DFT results

According to r²SCAN+U, Fe2GeO5 (P-1) has an atomic volume of 11 A^3/atom.
At the G0W0@r²SCAN level, LuMg(NO3)5 (P1) shows a minimum direct G0W0 band gap (r2SCAN starting point) of 8.35 eV and an energy of the minimum direct gap above Eg in r²SCAN-based G₀W₀ of 0.07 eV.
According to r2SCAN, the barium calcium oxide BaCa2O3 (C2/m) has a calculated band gap of 3.2 eV.
At the r²SCAN+DMFT at 600 K with a fixed double counting, paramagnetic level, the magnesium manganese aluminum hydride Mg7Mn4AlH24 (P-42m) (double counting: fixed, bands: r2scan, kelvin: 600) shows a PM-state E_gap (DMFT) of 0.0 eV, a largest long-lived local moment of the paramagnet along a single axis from dynamical mean-field theory of 0.68 Bohr magnetons and a largest instantaneous local magnetic moment along one axis from DMFT of 1.63 Bohr magnetons.